Simulation summary

cubic Ag₃AsO₄ (P4̄3n, no. 218) by SCAN => mean density of states in a window of roughly ±0.4 eV centred on EF 0.266 states/eV per atom
tetragonal Co₃RhSi₈ (P422, no. 89) by DFT (r2SCAN) => volumetric mass density 5.618 g cm⁻³, average nearest-neighbor distance 2.365 Å, unit-cell parameter a 5.480 Å, c lattice constant 4.965 Å, average distance d_avg from Co to the 10 nearest atoms 2.409 Å, average distance d_avg from Rh to the 10 nearest atoms 2.487 Å
Nb2WMo (P4mm) by hybrid DFT (HSE06) => frequency of the lowest Γ-point optical mode (negative values denote imaginary frequencies) 131.8 1/cm
rhombohedral ordered Ba₀.₅Ca₀.₅F (R3̄m, no. 166), +1.6% [112̄0] uniaxial strain, lateral dimensions fixed by CAM-B3LYP => elastic strain energy 0.502 meV per atom, uniaxial stress σ (positive in tension) 1.059 GPa
cubic Ag₃SO₄F (P4̄3m, no. 215), P = 8 GPa by DFT-PBEsol (remark: without LO-TO splitting) => highest Γ-point phonon frequency 1060 1/cm
GaPSSe3 (P1), +0.5% biaxial strain in the (001) plane by AM05 => atomic volume 26 Å³ per atom
Cs2Rb2TeHI (Imm2) by PET-MAD-S 1.6+D3(BJ) (machine-learned potential) => Hill shear modulus 5.97 GPa, Young's modulus E in the Hill approximation 15.36 GPa, frequency of the highest optical mode at Γ in the computed cell 660.3 1/cm, enthalpy of mixing ΔH_mix from the I4mm end members Cs₄TeHI and Rb₄TeHI 11.03 meV per atom, νH 0.286, longitudinal sound velocity vl (polycrystalline) 2.278 km s⁻¹
Rh3PtGa2 (P2/m), +1% biaxial strain in the (001) plane by DFT (r2SCAN) => frequency of the lowest Γ-point optical mode (negative values denote imaginary frequencies) 63.76 1/cm
orthorhombic CaMgHgF₆ (Imm2, no. 44) by hybrid DFT (HSE06) (remark: doubtful: it includes the strain energy of another functional's geometry) => ΔHf -3.0 eV/atom
orthorhombic ordered GaP₀.₄Sb₀.₆ (Imm2, no. 44) by PET-MAD-S 1.6 (machine-learned potential) => Debye temperature from elastic constants 302.7 K
orthorhombic PdSe₂ (Pbca, no. 61), [100] axis strained uniaxially by -2% by DFT-PBEsol => elastic strain energy 1.167 meV per atom, uniaxial stress σ (positive in tension) -1.354 GPa
rhombohedral ordered Sr₀.₅Ca₁.₅NF (R3̄m, no. 166) by r2SCAN+D3(BJ)-ATM (remark: doubtful) => hole conductivity effective mass (directional harmonic mean) 2.019 m0
rhombohedral Ta₂W₄Ti (R3̄m, no. 166) by PET-OMat-S (machine-learned potential) (remark: without LO-TO splitting) => highest Γ-point phonon frequency 256 1/cm
tetragonal LaAgMg₃In₂ (P4̄m2, no. 115) by PET-OMAD-S (machine-learned potential) => incompressibility 49 GPa
orthorhombic MnIrRhSn (Pmmm, no. 47) by PBEsol+SOC (remark: not the ground state) => mean density of states in a window of roughly ±0.2 eV centred on EF 0.629 states/eV per atom, largest atomic spin magnetic moment 3.610 μB, maximum on-site orbital magnetic moment (absolute value) 0.052 μB
orthorhombic ordered In₀.₆Al₀.₄As (Imm2, no. 44) by DFT (r2SCAN) (remark: without LO-TO splitting) => highest Γ-point phonon frequency 348 1/cm